| Formula | Symmetry | experiment | Method | Result |
|---|---|---|---|---|
| SrCa2Mg | P4mm | - | DFT (r2SCAN) | density 1.98 g/cm³; energy above competing phases 32 meV/atom; cohesive energy 1.94 eV/atom; states at Fermi level 1.05 per eV per atom |
| Ba4Al3Si5 | P-6m2 | - | r2SCAN+rVV10 | density 3.96 g/cm³; energy above competing phases 9 meV/atom; cohesive energy 4.16 eV/atom; states at Fermi level 0.45 per eV per atom |
| CdIn2GeAs4 | I-42m | - | r2SCAN+rVV10 | density 5.59 g/cm³; energy above competing phases 6 meV/atom; cohesive energy 3.11 eV/atom |
| YF3 | Immm | YF3 (Pnma): density = 5.07 g/cm³, cohesive energy = 6.14 eV per atom (heats of formation) | DFT (r2SCAN) | density 4.06 g/cm³; cohesive energy 6.05 eV/atom |
| Ir3Zn5 | Cmmm | - | DFT (r2SCAN) | density 13.73 g/cm³; energy above competing phases 49 meV/atom; cohesive energy 3.82 eV/atom; states at Fermi level 0.35 per eV per atom |
| Sr5Bi2O2 | P4/mmm | - | r2SCAN+rVV10 | density 5.75 g/cm³; energy above competing phases 61 meV/atom; cohesive energy 4.25 eV/atom |
| LaSbO4 | P21/c | - | r2SCAN+rVV10 | density 6.60 g/cm³; energy above competing phases -45 meV/atom; cohesive energy 5.72 eV/atom |
| pyrochlore Lu2Ti2O7 | Fd-3m | density = 7290 kg/m³ | r2SCAN+U | density 7.39 g/cm³; energy above competing phases 11 meV/atom |
| Ag2MgSiSe4 | Pc | - | DFT (r2SCAN) | density 4.82 g/cm³; energy above competing phases 14 meV/atom; cohesive energy 3.41 eV/atom |
| BaYCuS3 | Cmcm | - | DFT (r2SCAN) | density 4.61 g/cm³; energy above competing phases -59 meV/atom; cohesive energy 5.14 eV/atom |
| SrLaMnTaO6 | Pc | - | DFT (r2SCAN) | density 7.02 g/cm³; energy above competing phases -16 meV/atom; cohesive energy 6.57 eV/atom |
| NdGaSb2 | I-42d | NdGaSb2 (tetragonal, I41/amd): density = 7.209 g/cm³ (single crystal, calculated from X-ray cell) | r2SCAN+rVV10 | density 7.16 g/cm³; energy above competing phases 44 meV/atom; states at Fermi level 0.22 per eV per atom |
| CdAl4Sb4Te | R3m | - | DFT (r2SCAN) | density 4.55 g/cm³; energy above competing phases 11 meV/atom; cohesive energy 3.11 eV/atom |
| Gd2O2Se | P-3m1 | - | DFT (r2SCAN) | density 7.83 g/cm³; energy above competing phases -105 meV/atom; cohesive energy 6.59 eV/atom |
| Fe2Ga3 | P-3m1 | - | DFT (r2SCAN) | density 7.24 g/cm³; energy above competing phases 9 meV/atom; cohesive energy 3.67 eV/atom; states at Fermi level 0.30 per eV per atom |
| Os2Ge | Pnma | - | DFT (r2SCAN) | density 17.79 g/cm³; energy above competing phases 357 meV/atom; cohesive energy 6.38 eV/atom; states at Fermi level 0.58 per eV per atom |